{"compound": "SiH4* → SiH3* + H* on Ru(0001) precovered with 6.9 Cl/nm²", "system": "1.02 nm² surface supercell", "method": "rev-vdW-DF2", "remark": "this method missed its lab check on clean surfaces' barriers; any barrier to entering the layer is left out", "transition-state level on the energy profile, with the gas-phase reactant as zero [eV]": -0.92}
{"compound": "reaction Mo(CH2CHCH2)Cp(CO)2* → Mo(CH2CHCH2)Cp(CO)* + CO* on Mo(321)", "method": "rev-vdW-DF2", "remark": "this method missed its lab check", "transition-state level on the energy profile, with the gas-phase reactant as zero [eV]": -5.19}
{"compound": "CH3CH(CH3)OH* dissociation to CH3C(CH3)OH* and H* on the Ir(111) surface with 1.9 preadsorbed EtCp ligands per nm²", "system": "1.61 nm² surface supercell", "method": "RPBE//rev-vdW-DF2", "remark": "any barrier to entering the layer is left out", "transition-state level on the energy profile, with the gas-phase reactant as zero [eV]": 1.08}
{"compound": "reaction RhCp(CO)2* → Rh(CO)2* + (Cp)* on Rh(211) precovered with 7.9 NH per nm²", "system": "1.78 nm² surface supercell", "method": "r2SCAN+rVV10//rev-vdW-DF2", "remark": "the same calculation in rev-vdW-DF2 missed its lab check on clean surfaces' barriers; the slab's lower magnetic state isn't used", "transition-state level on the energy profile, with the gas-phase reactant as zero [eV]": -2.50}